First-principles data

Our DFT code (LDA) run on ⅓ CN + ⅓ H + ⅓ NH2 on diamond (111) at −2.5% strain (remark: counted from the hydrogen-terminated face) finished: added surface stress = -0.737 N/m
VASP (PBE) run on ⅔ CN + ⅓ P on the C face of 3C-SiC(111) (remark: counted from the hydrogen-terminated face) finished: added surface stress = -5.69 N/m
Our DFT code (LDA) run on ⅔ H + ⅓ OH on the Si face of 3C-SiC(111) at −1% strain (remark: counted from the hydrogen-terminated face) finished: added surface stress = 0.0968 N/m
VASP (PBE) run on (2/3 SH + 1/3 SiH3)/Si(111) (remark: counted from the hydrogen-terminated face) finished: added surface stress = -0.669 N/m
Our DFT code (LDA) run on Si-face 3C-SiC(111) with mixed Cl/H/NH2 termination (1/3 ML each) under +3% strain (remark: counted from the hydrogen-terminated face) finished: added surface stress = -0.450 N/m
VASP (PBE) run on slab of Ge(111) (surface site fractions ⅔ Sb and ⅓ P, lattice strain +0.7%) (remark: counted from the hydrogen-terminated face) finished: added surface stress = 1.27 N/m
Our DFT code (LDA) run on Si-face 3C-SiC(111) terminated with 2/3 H and 1/3 Cl under −1% strain (remark: counted from the hydrogen-terminated face) finished: added surface stress = -0.139 N/m
PBEsol run on mixed CF3/Sb-terminated Ge(111) (CF3:Sb = 2:1) (remark: counted from the hydrogen-terminated face) finished: added surface stress = -0.943 N/m
Our DFT code (LDA) run on Si(111) functionalized with 1/3 ML each of CH3, Cl and SiH3 under −3% strain (remark: counted from the hydrogen-terminated face) finished: added surface stress = -0.238 N/m
PBEsol run on ⅔ CH3 + ⅓ H on Ge(111) at +2.5% strain (remark: counted from the hydrogen-terminated face) finished: added surface stress = 0.00994 N/m
PBEsol run on C-face 3C-SiC(111) with 1/3 ML each of CN, F and P under −1% strain (remark: counted from the hydrogen-terminated face) finished: added surface stress = -4.34 N/m
Our DFT code (LDA) run on Si-polar (111) surface of zinc-blende SiC with CN at two-thirds of the sites and antimony at the rest (remark: counted from the hydrogen-terminated face) finished: added surface stress = -5.10 N/m